{"formula": "monoclinic Sr2SnCl8", "sg": "C2/m", "xc": "PET-MAD-S 1.6+D3(BJ) (machine-learned potential)", "lowest Γ-point phonon frequency excluding acoustic modes (imaginary reported as negative) [cm-1]": 37.55}
{"formula": "monoclinic BaTa2Se2S4", "sg": "Cm", "case": "at 1 GPa", "xc": "PBEsol", "atomic volume [Å³ per atom]": 26.5}
{"formula": "HgSe", "sg": "P3221", "case": "+1.6% uniaxial strain along [1-100]", "xc": "PBEsol", "remark": "doubtful: two programs disagree under PBEsol", "hole effective mass (harmonic mean over directions) [m₀]": 2.650, "expt.": "unstrained HgSe (zinc blende, F-43m): hole mass 0.78 m_e (single value)"}
{"formula": "LiLa2AuO2S2", "sg": "P-4m2", "xc": "PBEsol", "c13 [GPa]": 57.04, "c33 [GPa]": 103.2, "c44 [GPa]": 29.17, "Hill-averaged Poisson ratio": 0.304, "longitudinal sound velocity vl (polycrystalline) [km/s]": 4.369, "vt (polycrystal) [km/s]": 2.318}